DFT results

With DFT (r2SCAN), we obtain for W at the (21$\bar{3}$1) twin boundary in hcp Ru (one solute atom per 0.93 nm²) (remark: not checked against measurements; the host has moments that may be an artifact) a free-surface segregation energy from a substitutional site in bulk Ru (negative if bound) (solute at its most stable site on either fracture surface) of -0.34 eV.